First-principles data

hybrid DFT (HSE06) predicts that monoclinic K$_{2}$Na$_{2}$Sm$_{4}$Ta$_{2}$O$_{13}$ in C2/c, #15 (remark: 4f levels left out) has a calculated bandgap energy of 5.6 eV.